orthorhombic ScAgGa in Imm2 / DFT-r2SCAN / shear modulus G: 50.0 GPa / Young's modulus E: 127 GPa / Poisson's ratio ν: 0.27 / mass density: 6.66 g/cm³ / bulk modulus −V(∂P/∂V): 91.6 GPa / elastic anisotropy index Aᵁ: 0.13